K2TaNbO6 [Cm], -1% uniaxial strain along [001]; hybrid DFT (HSE06) (remark: doubtful); reciprocal of the direction-averaged inverse hole effective mass 1.498 mₑ